Simulation summary

When the hafnium titanium carbide Hf2TiC3 (space group No. 164) ((0001)-plane biaxial strain: -0.75%) is calculated with PET-OMAD-S (machine-learned potential), the total energy per atom referenced to zero strain is 2.014 meV/atom and the avg. in-plane stress (+ = tension) is -3.765 GPa.

We ran PW91 on the lithium tantalum niobium oxide Li2TaNbO6 (space group No. 148) (-1% [1-100] uniaxial strain) and found that its total energy per atom referenced to zero strain is 0.757 meV/atom and its uniaxial stress (tension positive) is -2.217 GPa.

When Pt2SSe3 (space group P2/m) (-4.5% uniaxial strain along [010], other dimensions held) is calculated with PBE+D3(BJ), the total energy per atom referenced to zero strain is 25.60 meV/atom and the uniaxial stress (tension positive) is -9.731 GPa.

When SnGeO4 (space group No. 65) (sheared by +3.6% between the [001] and [010] axes) is calculated with MACE-MPA-0 (machine-learned potential), the total energy per atom referenced to zero strain is 3.647 meV/atom and the shearing stress is 2.911 GPa.

We ran PET-OMAD-S (machine-learned potential) on SnSi5C4Ge2 (space group No. 156) (+1.5% (10-10) biaxial strain, out-of-plane dimension fixed) and found that its total energy per atom referenced to zero strain is 6.447 meV/atom and its avg. in-plane stress (+ = tension) is 4.458 GPa.

When Cr3Si-type Nb3Sb (+1.6% axial strain along [001] at fixed cross-section) is calculated with PET-OMat-S (machine-learned potential), the total energy per atom referenced to zero strain is 3.194 meV/atom and the uniaxial stress (tension positive) is 3.343 GPa.

When beta-dimolybdenum nitride (+2% (001) biaxial strain, out-of-plane dimension fixed) is calculated with MACE-MPA-0 (machine-learned potential), the total energy per atom referenced to zero strain is 21.04 meV/atom and the avg. in-plane stress (+ = tension) is 12.83 GPa.

We ran GFN1-xTB (tight binding) on WMo3S3Se5 (space group P3m1) (+1.5% shear strain between [0001] and [1-100]) (remark: doubtful: it relaxed to a cell whose proportions differ from the given one's by over 8%) and found that its total energy per atom referenced to zero strain is 0.110 meV/atom and its shearing stress is 0.129 GPa.

We ran PBE+D3(BJ) on Mo4S3Se3Te2 (space group No. 6) ((001)-plane biaxial strain: -1%) and found that its total energy per atom referenced to zero strain is 2.931 meV/atom and its avg. in-plane stress (+ = tension) is -2.263 GPa.

We ran GGA-PBEsol on KLaNbRuO6 (space group No. 216) (-3% [111] uniaxial strain) and found that its total energy per atom referenced to zero strain is 5.912 meV/atom and its uniaxial stress (tension positive) is -5.046 GPa.

When magnesium oxide (MgO) (-2.4% axial strain along [111] at fixed cross-section) is calculated with r²SCAN, the total energy per atom referenced to zero strain is 7.005 meV/atom and the uniaxial stress (tension positive) is -9.474 GPa.

We ran r²SCAN on In2Ga2P3Sb (space group No. 38) (-2.4% axial strain along [100] at fixed cross-section) and found that its total energy per atom referenced to zero strain is 5.706 meV/atom and its uniaxial stress (tension positive) is -3.085 GPa.

We ran GGA-PBEsol on HgZnSSe (space group No. 160) ((0001)-plane biaxial strain: -1.5%) and found that its total energy per atom referenced to zero strain is 3.970 meV/atom and its avg. in-plane stress (+ = tension) is -1.612 GPa.

When orthorhombic sodium tetrafluoroborate (sheared by +3.6% between the [010] and [001] axes) is calculated with r²SCAN, the total energy per atom referenced to zero strain is 0.808 meV/atom and the shearing stress is 0.616 GPa.

We ran MACE-MPA-0 (machine-learned potential) on TaW2 (space group Fmmm) (-1.2% biaxial strain in the (001) plane) and found that its total energy per atom referenced to zero strain is 7.540 meV/atom and its avg. in-plane stress (+ = tension) is -6.119 GPa.

When spinel titanium disulfide (+1.5% (001) biaxial strain, out-of-plane dimension fixed) is calculated with MACE-MPA-0 (machine-learned potential), the total energy per atom referenced to zero strain is 2.597 meV/atom and the avg. in-plane stress (+ = tension) is 1.358 GPa.

When the magnesium zinc telluride MgZnTe2 (space group No. 160) (-1.5% axial strain along [11-20] at fixed cross-section) is calculated with GGA-PBEsol, the total energy per atom referenced to zero strain is 1.562 meV/atom and the uniaxial stress (tension positive) is -1.039 GPa.

We ran r²SCAN on the hafnium zirconium oxide Hf3ZrO8 (space group No. 38) ((100)-plane biaxial strain: -0.8%) and found that its total energy per atom referenced to zero strain is 1.615 meV/atom and its avg. in-plane stress (+ = tension) is -2.610 GPa.

We ran MACE-MPA-0 (machine-learned potential) on Mg3ZnS2Se2 (space group No. 139) (+1.5% [100] uniaxial strain) and found that its total energy per atom referenced to zero strain is 1.352 meV/atom and its uniaxial stress (tension positive) is 1.487 GPa.

When a sheet of HfSnSe4 (-1% uniaxial strain along a shortest lattice vector) is calculated with GGA-PBE (remark: doubtful), the total energy per atom referenced to zero strain is 0.798 meV/atom.

We ran PET-OMat-S+D3(BJ) (machine-learned potential) on WMoS3Se (space group No. 156) ((0001)-plane biaxial strain: +1.2%) and found that its total energy per atom referenced to zero strain is 4.018 meV/atom and its avg. in-plane stress (+ = tension) is 2.910 GPa.

When magnesium aluminate (MgAl2O4) (space group No. 160) ((0001)-plane biaxial strain: -1%) is calculated with rigid-ion Morse (force field), the total energy per atom referenced to zero strain is 2.531 meV/atom and the avg. in-plane stress (+ = tension) is -4.425 GPa.

We ran MACE-MPA-0 (machine-learned potential) on PtNiGeSi (space group Pmn21) (+0.75% biaxial strain in the (100) plane) and found that its total energy per atom referenced to zero strain is 0.649 meV/atom and its avg. in-plane stress (+ = tension) is 0.953 GPa.

We ran Stillinger-Weber (force field) on Zn2SSe (space group R3m) (+2.25% uniaxial strain along [1-100]) and found that its total energy per atom referenced to zero strain is 2.811 meV/atom and its uniaxial stress (tension positive) is 1.865 GPa.